| compound | symmetry | functional | ML-potential formation energy E_form [eV atom⁻¹] | ML-potential energy difference with respect to the mixture or the alternative candidate [meV per atom] | ML-potential pressure P at the DFT lattice parameters [GPa] |
|---|---|---|---|---|---|
| strontium metatantalate | P4/mmm, no. 123 | the learned potential PET-OMATPES (at r2SCAN's structures) | -3.327 | -8 | 1 |
| Ge4La3Pt4 | Immm, no. 71 | the learned potential PET-MAD (at r2SCAN's structures) | -1.115 | 11 | -0.5 |
| HfRuSi | P-62m | the learned potential PET-MAD (at r2SCAN's structures) | -0.992 | -114 | 0.0 |